Computed values

rVV10 gives a 2D sheet of ZrHfSe4 a reciprocal of the direction-averaged inverse hole effective mass of 0.160 mₑ. PET-OMat-S (machine-learned potential) gives AgInB2C2 (P-3m1) (remark: without LO-TO splitting) a highest Γ-point phonon frequency of 981 cm-1. PBE0@PBE gives BiSr3NaO6 (R-3c, rhombohedral) (+2.4% strain applied along the [1-100] axis) a theoretical bandgap energy of 3.93 eV. MACE-MPA-0+D3(BJ) (machine-learned potential) predicts that SnHfGe2O8 (Cmm2, orthorhombic) has an E_form of -2.31 eV/atom.